First-principles data

Q: What does LDA give for Cu2RhCo3Mo2 (C222) (remark: doubtful: it includes the strain energy of another functional's geometry)?
A: The energy relative to the composition-weighted average of MoRh2Cu and MoCo2Cu in their I4/mmm forms is 21.92 meV atom⁻¹.